Computed values

Calculations on C_Ga in luzonite-type Ga0.75Al0.25As (atomically ordered alloy) with HSE yield a r_min(C–As), charge state q = +1 of 2.09 Å, an off-center distance of the C dopant, charge state +1 of 0.02 Å, a r_min(C–As), charge state q = 0 of 2.13 Å, an off-center distance of the C dopant, charge state 0 of 0.01 Å, a r_min(C–As), charge state q = -1 of 1.98 Å and an off-center distance of the C dopant, charge state -1 of 1.07 Å.